Simulation summary

Formula, Space group, Method, Plasma energy of the free electrons [eV]
PdTe₅, P2/m, "r2SCAN, from the optical spectrum", 4.57